magnesium metaniobate (MgNb2O6) (C2/m); DFT-r2SCAN (remark: doubtful); mean electron effective mass: 1.50 electron masses